Q: What does r²SCAN give for Sr2YRuO6 (P21/c) (at 600 K)?
A: The κ_lat is 1.8 W/mK, the lattice thermal conductivity without isotope scattering is 1.8 W/mK, the lattice thermal conductivity of a polycrystal with 100 nm grains is 1.6 W/mK, the phonon thermal diffusivity Dph is 0.63 mm²/s, the isochoric heat capacity per unit volume is 2.86 MJ/(m³ K) and the heat-capacity-weighted mean anharmonic linewidth relative to frequency (%) is 6.0.

Task: estimate the r²SCAN+rVV10 result for Ba2P2S6 (P21/c) (for T = 600 K).
Answer: lattice thermal conductivity κL in the a direction 0.75 W/mK, κL,b 0.61 W/mK and κph ∥ c 0.97 W/mK

Q: What does r²SCAN give for InAlWO6 (P-31c) (for T = 300 K)?
A: The lattice thermal conductivity κL in the a direction is 8.9 W/mK, the κL,b is 8.9 W/mK and the κph ∥ c is 8.0 W/mK.

Task: estimate the r²SCAN+U result for Fe6O7F5 (C2) (for T = 600 K).
Answer: κ_lat 3.4 W/mK, lattice thermal conductivity without isotope scattering 3.4 W/mK, lattice thermal conductivity of a polycrystal with 100 nm grains 2.9 W/mK, phonon thermal diffusivity Dph 0.95 mm²/s, isochoric heat capacity per unit volume 3.55 MJ/(m³ K) and heat-capacity-weighted mean anharmonic linewidth relative to frequency (%) 4.8